Within MACE-MPA-0 (machine-learned potential), MnRhCoSi (manganese rhodium cobalt silicide) (F-43m, #216) is found to have a lowest ω_opt(Γ) (< 0 if imaginary) of 191.6 1/cm.